Calculated properties

r2SCAN+rVV10 predicts that a single W adatom on Pt(100) (remark: a lower site may have been missed) has a distance to the nearest Pt atom (at the easiest hop's saddle) of 2.30 Å, a height above the clean surface's outermost atom (at the easiest hop's saddle) of 1.67 Å, a Bader charge (at the easiest hop's saddle) of 0.95 e and a magnitude of its Hirshfeld spin moment (at the easiest hop's saddle) of 1.71 μB.
r2SCAN+rVV10 predicts that an isolated Co atom adsorbed on Ir(111) covered by two pseudomorphic Pt overlayers (remark: the added element's arrangement is assumed) has a distance to the nearest Pt atom (at its lowest site) of 2.44 Å, a height above the clean surface's outermost atom (at its lowest site) of 1.91 Å, a Bader charge (at its lowest site) of 0.67 e, a magnitude of its Hirshfeld spin moment (at its lowest site) of 2.48 μB and an energy in the hcp hollow less that in the fcc hollow of 0.020 eV.